According to r2SCAN on r2SCAN+rVV10 geometries, a C atom (in C2H6Al; bonded to 3 H and Al; one of 2 alike) of the adsorbed product of the step O-SiMe3* + Al2Me6 → O-Al2Me5* + SiMe4 (earlier: SiMe3(NMe2) binds at O-H and loses NMe2 as HNMe2) on (101)-oriented α-cristobalite SiO2 with a single-silanol surface concentration of 4.9 × 10¹⁴ cm⁻² (adsorption density 0.61 nm⁻²) (remark: the product may have lower forms) has a ground-state QTAIM charge of C of -0.70 e, a final-state partial charge on C from Bader analysis, including the charge of the core hole of -1.35 e, a core-hole-induced increase in the adsorbate's Bader electron count (overestimates CT) of 0.07 and a range (max − min) of C 1s shifts over like atoms in the initial-state approximation of 0.20 eV.